Compound  Space group  Theory  Result
Sr2RhAg2  C2/m  r²SCAN  EFG Vzz (Rh) 3.90 ×10²¹ V/m²; asymmetry parameter η of the Rh EFG tensor 0.83
BaAuSn2As  Cmcm  r2SCAN+rVV10  average net Bader charge per Ba atom 1.33 e; average net Bader charge per Au atom -0.92 e; average net Bader charge per Sn atom 0.39 e; average net Bader charge per As atom -1.18 e
Ba2Sr  Immm  r²SCAN  CIELAB lightness 79; a* 0.00; CIE 1976 b* coordinate 8; C* value in CIELAB color space 8
CsI4RbSr  I4mm  r2SCAN+rVV10  ΔE_hull 72 meV per atom; atomization energy per atom 3.12 eV atom⁻¹; ρ_calc 3.63 g/cc; spin-orbit-corrected formation energy per atom -1.765 eV atom⁻¹
HfMg2Pd3  Cmmm  r²SCAN  unsigned quadrupole coupling constant (QCC) of Hf 445 MHz; position of the highest-frequency peak in the hafnium NQR spectrum 94.9 MHz
Nb14PdRh  Cmmm  r²SCAN  interband ε2 at 3 eV 18; interband ε2 at 5 eV 16
BeCsLuSe3  Cmcm  r2SCAN+rVV10  ΔE_hull 0.0 meV per atom; atomization energy per atom 4.52 eV atom⁻¹; ρ_calc 5.56 g/cc
La2MnCu3Ge4  P-4m2  r²SCAN  magnetization M 0.4 Bohr magnetons per atom
ZrPd6Al5  Cmmm  r²SCAN  dNN(Pd–Al) 2.60 Å; dNN(Zr–Pd) 2.74 Å
Au5Ba2Ge  Imm2  r²SCAN  germanium 4p occupation number per atom 3.4; DOS-weighted average of E − EF over occupied Ge 4p states -3.51 eV
Ni2GaSbO6  R3  r2SCAN+U shifted to the HSE06 gap  no(589 nm) 2.08; real part of the refractive index for E ∥ c at 589 nm 2.06
CuLaPdY  Amm2  r²SCAN  La 5d partial density of states at the Fermi level per eV per La atom 1.04; La 4f partial density of states at the Fermi level per eV per La atom 0.14; Y 4d partial density of states at the Fermi level per eV per Y atom 1.18; Pd 4d partial density of states at the Fermi level per eV per Pd atom 0.099; Cu 3d partial density of states at the Fermi level per eV per Cu atom 0.084
AsCa3Pt8  R3m  r²SCAN  Ca 3d partial density of states at the Fermi level per eV per Ca atom 0.12; Pt 5d partial density of states at the Fermi level per eV per Pt atom 0.41; As 4s partial density of states at the Fermi level per eV per As atom 0.007; As 4p partial density of states at the Fermi level per eV per As atom 0.66
MgTi5S10  P-1  r²SCAN  bulk elastic modulus 50 GPa
AgCl6CrCs2  P-3m1  r2SCAN+U+rVV10  magnetization M 0.0 Bohr magnetons per atom
Y3Sn2Si2  C2/m  r²SCAN  bulk resistivity times mean free path along the axis where the product is largest 27.8 ×10⁻¹⁶ Ω m²